With r2SCAN+rVV10 with independent particles and HSE06's gap, at long wavelengths, we obtain for Mn$_{2}$ZnAl$_{6}$Sb$_{6}$Te$_{3}$ [R3] (gap: HSE06, wavelength: 248, thickness: 500) an independent-particle refractive index in the long-wavelength limit of 2.98 and an independent-particle birefringence Δn in the long-wavelength limit of 0.003.

Calculations on MgTiB$_{4}$ [P6/mmm] (spin-orbit: if heavy) with r2SCAN meta-GGA yield a phonon-limited resistivity at 300 K along the most conductive direction (r2SCAN, with any spin-orbit correction) of 6.26 μΩ-cm, a resistivity along the most resistive direction divided by that along the least resistive (r²SCAN, any spin-orbit correction included) of 1.15, a ρ$_{ph}$(77 K) from Ziman's formula (r2SCAN, with any SOC correction) of 0.16 μΩ-cm, a temperature coefficient of the phonon-limited resistivity at 300 K (r2SCAN, with any spin-orbit correction) of 0.587 % per K, a r2SCAN Drude scattering time τ of electrons at 300 K, including any SOC correction of 35.6 fs and a Drude plasma frequency from r2SCAN, SOC-corrected where applicable of 4.48 eV.

With Boltzmann equation in PET-OMat, on a structure that the potential relaxed and DFT didn't, we obtain for GdGaTeO6 [P312] (temperature: 300) a relative coherence contribution to the lattice thermal conductivity at 300 K (BTE, machine-learned potential) of 2.82 %, a proportion of heat-carrying phonon scattering due to 4-phonon interactions at 300 K (Peierls-Boltzmann equation, machine-learning force field) of 4.3 %, a κ-weighted median phonon MFP (MLIP, BTE, 300 K) of 39.0 nm, a lattice thermal conductivity along the a axis at 300 K from the Boltzmann transport equation with a machine learning interatomic potential of 7.72 W m⁻¹ K⁻¹, a MLIP-BTE κ$_{l}$ ∥ b at 300 K of 7.72 W m⁻¹ K⁻¹ and a κ$_{L}$,c(300 K) from MLIP + phonon BTE of 6.56 W m⁻¹ K⁻¹.

With r2SCAN+rVV10, we obtain for the (001) surface of HfNb3S8 [P2/m] a surface energy per unit area of 0.2 J m-2.

Calculations on Cu$_{2}$Ta$_{3}$NbO$_{11}$ [Cc] (temperature: 300) with r2SCAN meta-GGA yield a mean κ$_{lat}$ at 300 K with no phonon–isotope scattering (r2SCAN phonon BTE) of 2.13 W m⁻¹ K⁻¹, a four-phonon scattering fraction for heat-carrying modes at 300 K from the Boltzmann transport equation with r2SCAN of 18.2 % and a Λ at κ$_{cum}$/κ$_{L}$ = 0.5 (r2SCAN phonon BTE, 300 K) of 6.6 nm.

With r2SCAN+rVV10, we obtain for Al6Sb4Te3 [Imm2] a κ$_{lat}$ along the a axis at 300 K from the phonon Boltzmann equation in r2SCAN of 13.33 W m⁻¹ K⁻¹, a κ$_{L}$ along b at 300 K (r2SCAN, phonon BTE) of 5.06 W m⁻¹ K⁻¹, a κ$_{L}$ along c at 300 K (r2SCAN-BTE) of 7.67 W m⁻¹ K⁻¹, a Λ at κ$_{cum}$/κ$_{L}$ = 0.5 (r2SCAN phonon BTE, 300 K) of 60.6 nm, a mean κ$_{lat}$ at 300 K with no phonon–isotope scattering (r2SCAN phonon BTE) of 9.02 W m⁻¹ K⁻¹ and a four-phonon scattering fraction for heat-carrying modes at 300 K from the Boltzmann transport equation with r2SCAN of 18.0 %.

With r2SCAN+D4, we obtain for SbBrF$_{2}$ [P2$_{1}$] an average volume per atom of 24 A^3/atom.

Calculations on 4H-AlN [P63mc] with r2SCAN+rVV10 yield a volumetric mass density of 3.28 g/cm3, a decomposition energy (negative if stable) of 13 meV/atom and a cohesive energy of 5.93 eV per atom. Experiment gives AlN (hexagonal, P63mc) a cohesive energy of 5.8 eV per atom (atomization energy from thermochemical data at 298 K). Experiment gives AlN (phase not stated) a density of 3.26 g/cm³ (298 K, hexagonal).

With r2SCAN meta-GGA, we obtain for LiRu7N [Amm2] an average volume per atom of 12 A^3/atom.

With r2SCAN+U+rVV10, we obtain for MgNiO$_{2}$ [R$\bar{3}$m] a shear modulus of 124 GPa and an elastic modulus of 306 GPa.

With HSE06 hybrid DFT, we obtain for RbSn$_{3}$Sb$_{3}$ [P3m1] a ΔE$_{f}$ of -0.1 eV per atom.

Calculations on Li$_{4}$LuSc$_{3}$C$_{2}$O$_{4}$ [C2/m] with r2SCAN meta-GGA yield an average volume per atom of 11 A^3/atom.

Calculations on LiCuTe [R$\bar{3}$m] with r2SCAN+D4 yield a volumetric mass density of 5.45 g/cm3 and a decomposition energy (negative if stable) of 108 meV/atom.

With r2SCAN meta-GGA, we obtain for TiPd$_{5}$Hg$_{2}$ [Immm] (remark: the magnetic order is undecided) a net spin moment of 0.0 μB/atom.

Calculations on BiMg$_{2}$GaO$_{6}$ [R3] (carriers: electrons) with PBEsol, with the gap widened to HSE06's yield an optical dielectric constant ε$_{∞}$ with the gap opened to match HSE06 of 4.0 and an ε$_{static}$ (E$_{g}$ widened to the HSE06 value) of 11.6.

With MPB, on r2SCAN with the gap of G₀W₀@r2SCAN, we obtain for LiAlP$_{2}$S$_{6}$ [P$\bar{3}$1c] (gap: G0W0) a min. wavelength for anomalous dispersion (negative β$_{2}$) in a waveguide of 570 nm.